Calculated properties

ordered In₀.₅Ga₀.₅Cl₃, two-dimensional crystal
functional: PET-OMat-S (machine-learned potential)
remark: doubtful: the cell and its end members may not have kept one structure
ΔE_mix vs. isostructural 2D InCl₃ and 2D GaCl₃: 4.395 meV atom⁻¹